Simulation summary

compound & space group & case & functional & remark & result \\
\hline
Ca1 F1 N1 Sr1 & R3m & Li_Ca & r²SCAN with HSE06 band edges & further charges may be stable & unpaired electrons (charge 0) 1; unpaired electrons (charge -1) 0.00 \\
Zn3BeSe4 & I-42m & F on Se's site, in the growth that favours it most & r²SCAN with HSE06 band edges & - & formation energy with Fermi level in mid gap 2.05 eV \\
ordered zinc-blende Si0.5Ge0.5 & - & interstitial hydrogen diffusion, -1 charge state & CCSD(T) embedded in RPA+ & The region's orbitals weren't clearly set apart from the rest in both structures, so the two regions may not be alike; The program warned of embedding_orbital_count_uncertain & migration barrier (in all three dimensions) 0.80 eV \\
V2O3(SeO4)2 & C2/c & C on O's site, site 8f at 0.24 0.15 0.28, in equilibrium with the phases into which the crystal would decompose & r²SCAN with HSE06 band edges & further charges may be stable & formation energy with Fermi level in mid gap 2.67 eV \\
Mg2MoB6 & P6/mmm & (11-21) surface, ending in 3 B over Mg2Mo & r²SCAN & - & work function 4.12 eV \\
Al4 C2 S1 Se1 & I-4 & V_Se, optimal growth conditions for forming the defect & r²SCAN with HSE06 band edges & further charges may be stable & formation energy with Fermi level in mid gap 1.76 eV \\
Au1 Ca4 Pt3(101) & P4/mmm & terminated by PtAu over 2 Ca & r²SCAN & - & work function 4.16 eV \\
Nb2 P1 S10 & P21212 & - & HSE & - & calculated layer band gap 2.67 eV \\
O3 W1 & P-421m & Ho_W & r²SCAN with HSE06 band edges & The perfect crystal gains by a distortion that a defect or a carrier set off in another calculation, so it is probably unstable at 0 K, and these numbers are for the undistorted form; 4f levels left out & transition level above valence band (+1/0) 0.33 eV; transition level below conduction band (+1/0) 2.14 eV \\
O3 Pd1 Se1 & C2/m & Li_i & HSE & further charges may be stable & transition level above valence band (+1/0) 1.85 eV; transition level below conduction band (+1/0) 0.34 eV \\
tetragonal YOF(001) & P4/nmm & terminated by F over Y, from the bulk band edges & HSE & - & ionization energy 11.82 eV \\
InAl7N8 & Cm & C on N's site, site 2a at 0.28 0 0.67 & r²SCAN with HSE06 band edges & - & zero phonon line (electron capture at charge 0) 2.76 eV; relaxation energy (electron capture at charge 0) 0.77 eV; mean phonon energy (electron capture at charge 0) 75 meV; lower bound on the Huang Rhys factor (electron capture at charge 0) 10.2; classical barrier to nonradiative capture (electron capture at charge 0) 1.28 eV; emission peak if radiative (electron capture at charge 0) 1.99 eV \\